Calculated properties

[r2SCAN+rVV10] rhombohedral FrRuCl6 (francium ruthenium chloride) (R-3m, no. 166): ΔE_f = -1.2 eV atom⁻¹
[r²SCAN] trigonal intermetallic Ca2Zn6In (P-3m1, no. 164): ΔE_f = -0.3 eV atom⁻¹
[r2SCAN+rVV10] triclinic C18H17N3 (P-1, no. 2): ΔE_f = 0.0 eV atom⁻¹
[r2SCAN+rVV10] trigonal KSrScCl6 (potassium strontium scandium chloride) (P-31c, no. 163): ΔE_f = -2.6 eV atom⁻¹
[r²SCAN] cubic intermetallic MoMn2Co (Fm-3m, no. 225): ΔE_f = 0.0 eV atom⁻¹
[r²SCAN] Ca2PtGe (Amm2): ΔE_f = -0.9 eV atom⁻¹
[r²SCAN] rhombohedral CuCoTe6 (copper cobalt telluride) (R-3, no. 148): ΔE_f = 0.1 eV atom⁻¹
[r²SCAN] trigonal LaTiNbO6 (lanthanum titanium niobium oxide) (P-31c, no. 163): ΔE_f = -3.4 eV atom⁻¹
[r2SCAN+U] Tl2PuCl6 (P21/c): ΔE_f = -1.7 eV atom⁻¹
[r2SCAN+rVV10] tetragonal La4Sb2Te (I-42d, no. 122): ΔE_f = -1.4 eV atom⁻¹
[r²SCAN] hexagonal La5ZnGe3 (lanthanum zinc germanide) (P6_3/mcm, no. 193): ΔE_f = -0.7 eV atom⁻¹
[r2SCAN+U] Zn3Fe2(SeO3)6 (P21/c): ΔE_f = -1.2 eV atom⁻¹
[r²SCAN] monoclinic AsCaF5 (P2_1/c, no. 14): ΔE_f = -3.0 eV atom⁻¹
[r2SCAN+rVV10] monoclinic RuAuSb6 (ruthenium gold antimonide) (C2/m, no. 12): ΔE_f = -0.1 eV atom⁻¹
[r²SCAN] BaSrZnGe (F-43m): ΔE_f = -0.4 eV atom⁻¹
[r2SCAN+U] orthorhombic FrMgVF6 (francium magnesium vanadium fluoride) (Imma, no. 74): ΔE_f = -3.4 eV atom⁻¹